First-principles data

a free-standing (010) film of 12 cation layers cut from β (C2/m) Ga2O3, indexed on a 12.2 × 3.0 × 5.8 Å cell, bare by r2SCAN+rVV10 (remark: not checked against measurements) => surface energy (mean of both faces) 1.78 J/m2, energy above bulk β (C2/m) 320.1 meV per cation, size of the vacuum-level shift from one face to the other 0.00 eV
the reaction HCOOH* → COOH* + H* on Ru(0001) precovered with 1.3 dmpd per nm², 1.59 nm² cell, dmpd: 2,4-dimethylpentadienyl by harmonic transition-state theory on RPBE//rev-vdW-DF2 (remark: the saddle has no imaginary mode on a rigid slab) => decadic logarithm of the forward rate coefficient in s⁻¹ at 200 °C 7.0, decadic logarithm of the forward rate coefficient in s⁻¹ at 300 °C 7.9, decadic logarithm of the forward rate coefficient in s⁻¹ at 400 °C 8.5, common logarithm of the rate constant of the back reaction in s⁻¹ per site, at 300 °C and unit coverages 2.1